First-principles data

B2GP-PLYP-D3(BJ)//ωB97X-D3(BJ) predicts that gaseous TiCp(OH)2 (name: (cyclopentadienyl)dihydroxotitanium) (remark: not checked against measurements; a ground state's spin is unsure) has an adiabatic EA of -0.10 eV and a first VDE of the corresponding monoanion of 0.51 eV.